Computed values

MgNbOsGa (F-43m) was studied in hybrid DFT (HSE06), where its calculated max. energy gap near E_F equals 0.931 eV and its calculated energy gap between occupied and unoccupied states equals 0.931 eV.
Within DFT (r2SCAN), tetragonal Cu5GaAl2 (I4/mmm, No. 139) is found to have a formation energy per atom of -0.17 eV/atom.
Within hybrid DFT (HSE06), Mg2InCuAl3Ge2 (Amm2) is found to have a near-Fermi-level density of states (DOS, window half-width ≈ 0.4 eV) of 0.276 states/eV per atom and a mixing energy relative to Mg3CuAl3Ge2 and In3CuAl3Ge2 in the P-62m structure of 17.41 meV/atom.
Within r²SCAN+rVV10, a neutral iron-on-tin antisite in hexagonal Hf2Fe3Sn (P63/mmc, No. 194) (36 atoms/cell) is found to have a near-Fermi-level density of states (DOS, window half-width ≈ 0.4 eV) of 0.551 states/eV per atom, a spin polarization near E_F of -9.90 %, a net spin magnetization integrated over the cell of 32.32 μB and a maximum local spin moment of 2.706 μB.
Within HSE06+D3(BJ), monoclinic HfTaNb2S8 (C2/m, No. 12) is found to have a calculated energy gap of 0.00 eV.
Cobalt substituting for aluminum in cubic AlN (aluminium nitride) (F-43m, No. 216) (3.7% Co-doped) was studied in PBEsol+DMFT, where its largest persistent d-electron local moment in the paramagnet equals 3.590 μB and its maximum instantaneous local moment of a d shell equals 3.643 μB.
tetragonal BaRhIrSn2 (I-4m2, No. 119) was studied in DFT (LDA), where its near-Fermi-level density of states (DOS, window half-width ≈ 0.2 eV) equals 0.456 states/eV per atom.
Within DFT-PBEsol, a (110)-oriented surface of monoclinic Sc6As2S (C2/m, No. 12) (14.1 Å thick film) is found to have a surface formation energy of 1.55 J m-2.
A neutral aluminum monovacancy (site 1 of 2) in trigonal In2AlN3 (P3m1, No. 156) (36 atoms/cell) was studied in DFT-PBEsol (remark: doubtful: the moment doesn't fit the electron count, so bands are partly filled on this k-mesh), where its net spin magnetization integrated over the cell equals 1.503 μB and its maximum local spin moment equals 0.444 μB.
Within DFT-PBEsol, a (100)-oriented surface of monoclinic Zr5Ru (C2/m, No. 12) (10.2 Å thick film) is found to have a near-Fermi-level density of states (DOS, window half-width ≈ 0.2 eV) of 1.354 states/eV per atom.
A (110)-oriented surface of orthorhombic Mn5Fe2Ni3 (Cmmm, No. 65) (4.6 Å thick film) was studied in DFT-PBEsol (remark: doubtful), where its near-Fermi-level density of states (DOS, window half-width ≈ 0.2 eV) equals 0.923 states/eV per atom, its spin polarization near E_F equals 6.25 % and its maximum local spin moment equals 3.618 μB.
A two-dimensional structure of monoclinic Hf4ZrSe8Te2 (Cm, No. 8) (1 ML) was studied in HSE03, where its calculated minimum vertical band gap equals 0.376 eV.
Within r²SCAN+D4, the (010) surface of Ca5MgS6 (C2/m) (11.8 Å film) is found to have a calculated energy gap of 2.81 eV.
Within BEEF-vdW, a (100)-oriented surface of tetragonal InPO4 (indium orthophosphate) (I-4, No. 82) (7.8 Å thick film) is found to have an electron affinity (EA) of 5.15 eV.
Within DFT-PBEsol, the (100) surface of Ag4Zn2Ga5 (C2/m) (9.5 Å film) is found to have a work function of 4.33 eV.
A (010)-oriented surface of orthorhombic Bi2InSbTe6 (Imm2, No. 44) (12.7 Å thick film) was studied in BEEF-vdW (remark: doubtful: it includes the strain energy of another functional's geometry), where its surface formation energy equals 0.14 J m-2.
Hydrogen substituting for oxygen in rutile vanadium(IV) oxide (on 1 of 16 sublattice sites) was studied in hybrid DFT (HSE06) (remark: doubtful: the cells may differ in a second way, such as a distortion that only some of them made, so their differences needn't come from the stated change), where its ΔE_sub equals 2.23 eV.
A neutral molybdenum monovacancy (site 3 of 3) in trigonal W2Mo3AlN6 (P3m1, No. 156) (relative to the pure elements, supercell of 48 atoms) was studied in DFT-PBEsol, where its energy of formation equals 2.53 eV.
Within hybrid DFT (HSE06), a (100)-oriented surface of tetragonal MgZn2Se3 (I-4m2, No. 119) (6.1 Å thick film) is found to have a surface formation energy of 0.43 J m-2.
Within DFT (r2SCAN), tetragonal CaMg4Sn3 (P4/mmm, No. 123) is found to have a formation energy per atom of -0.35 eV/atom.
Within DFT (r2SCAN), a (001)-oriented surface of monoclinic Y3Pt2Ni (P21/m, No. 11) (10.5 Å thick film) is found to have a surface formation energy of 1.41 J m-2.
Within r²SCAN+SOC, tetragonal RbCl2 (I4/mmm, No. 139) (remark: doubtful: it includes the strain energy of another functional's geometry) is found to have a formation energy per atom of -1.53 eV/atom.
Within hybrid DFT (HSE06), orthorhombic K2TlAgH4 (Imm2, No. 44) is found to have an average volume per atom of 18.8 Å3/atom.
Within DFT (LDA), the (010) surface of Sc2V2O7 (C2/m) (13.3 Å film) is found to have a magnetic moment of 0.18 μB/atom.